Formula; Case; Method; Remark; Mean effective coordination number of Mg; Mean bond length of Mg [Å]; Mean Bader charge of Mg [e]; Shortest distance from Mg to O vacancy [Å]; Mean change in the bond vectors far from the dopants [Å]
unsupported (100) nanosheet comprising 6 cationic layers of orthorhombic Pca21-ZrO2; polar axis: c, supercell: 1×2 (51 Å²), surfaces: bare, defects per supercell: 1 Mg_Zr + 1 V_O, dopant position: second cation layer; r2SCAN+rVV10; not checked against measurements; 4.8; 2.002; 1.68; 2.20; 0.06